DFT results

Crystal; Symmetry; Case; Functional; Remark; Specific surface energy [J/m²]
Mn2AlAs (100) surface; P21; 14.1 Å film; CHGNet 0.3.0 (machine-learned potential); -; 0.8
TaNb2CN2 (010) surface; Imm2; 6.6 Å film; PBEsol; -; 1.7
Ag4TiS4; I-42m; (100) surface, 5.9 Å film; PBEsol; -; 0.5
HfMoAs4 (010) surface; Cm; 6.7 Å film; optB88-vdW; doubtful: it includes the strain energy of another functional's geometry; 1.5
NbAs (100) surface; I41md; 6.9 Å film; PET-MAD-S 1.6 (machine-learned potential); -; 2.4
MgSc2Ga2 (100) surface; P4/mbm; 14.5 Å film; MACE-MPA-0 (machine-learned potential); -; 1.4
Zn3S2Se (010) surface; Cc; 5.7 Å film; PET-OMat-S (machine-learned potential); -; 0.4
InBi (100) surface; P4/nmm; 12.2 Å film; PBEsol; -; 0.5